DFT results

The (110) surface of Ge1 Si5 V1 W2 [I4mm, tetragonal] (4.5 Å thick film) was studied in HSE06 hybrid DFT, where its density of states within about 0.2 eV of the Fermi level equals 0.378 states/eV per atom.

The (010) surface of LaNi2Zn5 [Immm] (10.8 Å film) was studied in mBEEF, where its density of states within about 0.2 eV of the Fermi level equals 0.495 states/eV per atom.

The (110) surface of Mg1 Zn2 Zr1 [Fm-3m, cubic] (16.1 Å thick film) was studied in HSEsol, where its density of states within about 0.2 eV of the Fermi level equals 0.322 states/eV per atom.

Within DFT (PBEsol), the (0001) surface of Ge1 Ir1 Zn2 [P6<sub>3</sub>/mmc, hexagonal] (12.3 Å thick film) is found to have a density of states within about 0.2 eV of the Fermi level of 0.217 states/eV per atom.